Task: estimate the MACE-MPA-0 (machine-learned potential) result for lithium at the silver position in tetragonal AgCuIn₄ intermetallic (I422) (substituted fraction x = 1/4).
Answer: substitution energy E_sub -0.48 eV